Computed values

[rev-vdW-DF2] CrSeTe (P3m1), free-standing 2D crystal, 2 layers: average nearest-neighbour interatomic distance = 2.542 Å, thickness between the outermost atoms = 9.330 Å, avg. interlayer spacing = 6.202 Å